Hf<sub>2</sub>VWNi<sub>2</sub>Si<sub>6</sub> (No. 8) by DFT (r2SCAN) => mean atomic volume 14.5 Å³/atom
Pb<sub>3</sub>MgS<sub>4</sub> (No. 123) by hybrid DFT (HSE06) => theoretical direct band gap 0.823 eV, hole conductivity effective mass (directional harmonic mean) 0.144 m_0